Simulation summary

1. TaV2Mo8 in C2/m: DFT (r2SCAN) field gradient Vzz (Ta) -1.95 ×10²¹ V/m², field gradient's asymmetry (Ta) 0.87, quadrupole coupling size (Ta) 150 MHz, highest NQR line (Ta) 29.5 MHz, field gradient Vzz (V) -0.28 ×10²¹ V/m², field gradient's asymmetry (V) 0.73
2. CsNbSe$_3$ in Cmc2$_1$: hybrid DFT (HSE06) calculated least direct gap 0.51 eV, calculated band gap with spin-orbit coupling 0.53 eV, calculated least direct gap with spin-orbit coupling 0.53 eV